## Mg2Sc2N2SO (I4/mmm)
r2SCAN+D3(BJ)-ATM results
remark: doubtful: the cell and its end members may not have kept one structure
alloy formation enthalpy from the P4/mmm parent compounds MgScNO and MgScNS: 52.60 meV/atom